{"compound": "m-HfO2", "system": "oxygen–hafnium divacancy (VO–VHf), charge -1, spin 1/2, on the O site with 3 Hf at a mean 2.08 Å, about C1 symmetry, nucleus: O with 2 Hf at 1.93 to 1.98 Å, 2.79 Å from the atom with the most spin", "method": "HSE", "remark": "this charge is never the stable one", "isotropic ¹⁷O hyperfine coupling a [MHz]": -9.78, "axial ¹⁷O hyperfine coupling b (A∥ = a + 2b) [MHz]": -5.58, "quadrupole coupling eQVzz/h of ¹⁷O [MHz]": 1.27, "field-gradient asymmetry η": 0.33, "net spin on the atom (in its Voronoi cell) [electrons]": 0.031, "net s spin on the atom (in its PAW sphere) [electrons]": 0.001}
{"compound": "monoclinic ZrO2", "space_group": "P21/c", "system": "Cu on Zr's site, charge +2, spin 3/2, about C1 symmetry, nucleus: O with 3 Zr at 2.08 to 2.16 Å, 6.09 Å from the atom with the most spin", "method": "PBEsol on HSE06 geometries", "remark": "a lower, rearranged state exists; the ground state is unsure", "isotropic ¹⁷O hyperfine coupling a [MHz]": -1.77, "axial ¹⁷O hyperfine coupling b (A∥ = a + 2b) [MHz]": -3.92, "quadrupole coupling eQVzz/h of ¹⁷O [MHz]": -1.44, "net spin on the atom (in its Voronoi cell) [electrons]": 0.077}
{"compound": "α-quartz SiO2", "system": "magnesium–fluorine defect pair (MgSi–FO), charge 0, spin 1/2, about C1 symmetry, nucleus: O with 2 Si at 1.60 to 1.62 Å, 2.56 Å from the atom with the most spin", "method": "HSE", "remark": "HSE06, which gave the structure, may spread the hole too far", "isotropic ¹⁷O hyperfine coupling a [MHz]": -7.30, "axial ¹⁷O hyperfine coupling b (A∥ = a + 2b) [MHz]": -7.27, "quadrupole coupling eQVzz/h of ¹⁷O [MHz]": -5.02, "field-gradient asymmetry η": 0.19, "net spin on the atom (in its Voronoi cell) [electrons]": 0.037, "net s spin on the atom (in its PAW sphere) [electrons]": 0.001}
{"compound": "InGaZnO4", "space_group": "P2/m, No. 10", "system": "oxygen–aluminum defect pair (O_i–Al_Zn), Ga and Zn ordered in rows, charge 0, spin 1/2, about C1 symmetry, nucleus: O with 2 Ga at 1.83 to 1.88 Å and 2 Zn at 2.05 to 2.25 Å, 2.49 Å from the atom with the most spin", "method": "r²SCAN on HSE06 geometries", "remark": "this charge is never the stable one; in a test radical the isotropic part was over 25% off the all-electron value", "isotropic ¹⁷O hyperfine coupling a [MHz]": -21.1, "axial ¹⁷O hyperfine coupling b (A∥ = a + 2b) [MHz]": -5.10}
{"compound": "alpha-Al2O3", "system": "arsenic substituting for aluminum (AsAl), charge -1, spin 1/2, about C3 symmetry, nucleus: O with 3 Al at 1.79 to 1.89 Å, 2.59 Å from the atom with the most spin, mean of 3 alike", "method": "HSE", "isotropic ¹⁷O hyperfine coupling a [MHz]": -28.9, "axial ¹⁷O hyperfine coupling b (A∥ = a + 2b) [MHz]": -5.89, "quadrupole coupling eQVzz/h of ¹⁷O [MHz]": 2.90, "field-gradient asymmetry η": 0.72, "net spin on the atom (in its Voronoi cell) [electrons]": 0.042, "net s spin on the atom (in its PAW sphere) [electrons]": 0.003}